formula	space group	system	functional	remark	result
InScSeTe2	R-3m	-	r²SCAN+rVV10	-	volume 29 Å³ per atom
BaCa3Te4	P4/mmm	at 2 GPa	hybrid DFT (HSE06)	-	volume 34 Å³ per atom
K2TaRuO6	Fm-3m	-	hybrid DFT (HSE06)	doubtful: it includes the strain energy of another functional's geometry	formation energy -1.9 eV per atom
W2Co3Cu	R-3m	-	DFT (PBEsol)	-	bulk modulus 294 GPa
MgY3C	Pm-3m	-	DFT (PBEsol)	without LO-TO splitting	highest zone-center phonon 246 cm⁻¹
ordered Ga0.5Al0.5As0.5Sb0.5	P3m1	-3.6% biaxial strain in the (0001) plane, other dimensions held	DFT (r2SCAN)	-	energy relative to the unstrained cell 37.16 meV/atom; mean in-plane stress, positive in tension -6.872 GPa
NaCdIrH6	F-43m	at 5 GPa	HISS+SOC	-	computed smallest direct gap 5.577 eV
Zr6CN5	P4/mmm	-	hybrid DFT (HSE06)	doubtful: it includes the strain energy of another functional's geometry	formation energy -1.7 eV per atom
Hf3Sc2Zn	P4/mmm	-	PET-OMat-S (machine-learned potential)	-	volume 21 Å³ per atom
stannite BeCu2SnSe4	-	-	DFT (PBEsol)	-	volume 21 Å³ per atom
β-Y2NCl3	C2/m	-	DFT (r2SCAN)	-	mean electronic relative permittivity 3.705; long-wavelength refractive index (mean over directions) 1.925
B2NP	P3m1	-	MACE-MPA-0 (machine-learned potential)	without LO-TO splitting	highest zone-center phonon 731 cm⁻¹
ordered Sc0.4Ga0.2Al0.4N	R3m	-	DFT (r2SCAN)	-	volume 10 Å³ per atom
Rb2AuI	P4/mmm	-	DFT (r2SCAN)	without LO-TO splitting	highest zone-center phonon 92 cm⁻¹
Ni6In2N	Fm-3m	-	DFT (r2SCAN)	-	phonon-limited resistivity at 300 K 14 μΩ cm
fluorite CaF2	-	-1.5% uniaxial strain along [111]	DFT-LDA	-	energy relative to the unstrained cell 0.964 meV/atom; uniaxial stress, positive in tension -1.619 GPa
Ba2LaBiO6	C2/m	-1.5% uniaxial strain along [010]	hybrid DFT (HSE06)	-	longest distance from La to its first shell of neighbours 2.384 Å; mean transverse strain 0.428 %
MgSbO2F	P21/m	+1% uniaxial strain along [001]	rVV10	-	lowest optical phonon at the zone centre (negative if imaginary) 88.72 cm⁻¹
AgLiZnTe2	P3m1	-	optB86b-vdW	-	volume 24 Å³ per atom
Sc2ZnHfO6	R3	-	HLE16	-	mean electronic relative permittivity 4.291; long-wavelength refractive index (mean over directions) 2.071; birefringence (extraordinary less ordinary index) -0.075
CaZr2TeO8	Cmmm	-	DFT (PBEsol)	-	lowest optical phonon at the zone centre (negative if imaginary) 97.21 cm⁻¹
CuGaCl4	I-4	+1% biaxial strain in the (001) plane	DFT (r2SCAN)	-	lattice constant a 5.514 Å; lattice constant c 10.05 Å; density 2.989 g/cm³; mean distance to the nearest neighbour 2.217 Å; shortest distance from Ga to its first shell of neighbours 2.197 Å; longest distance from Ga to its first shell of neighbours 2.197 Å
NbAgCo3Ni	R3m	+0.75% biaxial strain in the (0001) plane	vdW-DF-cx	-	density of states within about 0.2 eV of the Fermi level 1.098 states/eV per atom; spin polarisation near the Fermi level -47.14 %; largest spin moment on one atom 1.003 μB
CuO	P42/mmc	+4.5% biaxial strain in the (100) plane	DFT (PBEsol)	-	density of states within about 0.2 eV of the Fermi level 0.566 states/eV per atom; mean Fermi velocity 2.906 10⁵ m/s; energy relative to the unstrained cell 39.52 meV/atom; mean in-plane stress, positive in tension 12.67 GPa